Computed values

Calculations on PdTe [#44] with r²SCAN yield a Pd 4d PDOS per atom integrated over occupied states of 9.2, a band center ε_4d − E_F of occupied Pd states of -3.23 eV, a Te 5s PDOS per atom integrated over occupied states of 1.8, a band center ε_5s − E_F of occupied Te states of -11.84 eV, a Te 5p PDOS per atom integrated over occupied states of 4.1 and a band center ε_5p − E_F of occupied Te states of -3.57 eV.
Calculations on C4H6ClLiN2 [#29] with r2SCAN+rVV10 yield a calculated direct band gap of 5.13 eV.
With r²SCAN, we obtain for Pd9Zr2La [#123] an unscreened Drude plasma energy of 3.31 eV, a minimum unscreened plasma energy over polarizations of 3.11 eV, a lowest plasmon excitation energy of 9.69 eV, an absorptance averaged over the solar spectrum in the opaque limit of 47 %, a visible transmittance T_vis at a film thickness of 10 nm of 10 % and a hyperbolic spectral bandwidth Δ(ħω) of 0.00 eV.
With r2SCAN+U shifted to the HSE06 gap, we obtain for SrCoS2O8 [#148] a direct absorption onset at α = 1 μm⁻¹ of 5.93 eV, a calculated absorption onset relative to the band gap of 0.88 eV, a direct absorption onset at α = 10 μm⁻¹ of 6.10 eV, an α at 589 nm (direct transitions only) of 0.00 per μm and a theoretical maximum power conversion efficiency of a 0.5 μm thick solar cell from direct absorption of 0.0 %.